{"formula": "Ge1 Ni1 Pt1 Si1 (010)", "sg": "Pmc21, no. 26", "case": "5.9-Å-thick slab", "xc": "DFT (PBEsol)", "avg. NN distance r_NN [Å]": 2.323, "z_max − z_min of the slab's atomic positions [Å]": 4.383, "shortest nearest-neighbor distance [Å]": 2.288}